{"compound": "CaTiO₃/CaHfO₃ superlattice (perovskite structure, (001) orientation)", "system": "1/1 cation-layer period, stress-free, P21 symmetry", "method": "r2SCAN+rVV10", "remark": "not checked against measurements", "effective coordination number (ECN) of titanium": 5.6, "largest deviation of Ti from its ideal lattice site [angstrom]": 0.12, "average distance from Hf to its bonded neighbors [angstrom]": 2.064, "shortest Hf bond length [angstrom]": 2.051, "effective coordination number (ECN) of hafnium": 6, "largest deviation of Hf from its ideal lattice site [angstrom]": 0.01}